ordered Ge0.5Sn0.5O2 (P21/c, No. 14), (001) slab, film thickness 7.7 Å / HSE06@PBE / electron affinity: 5.83 eV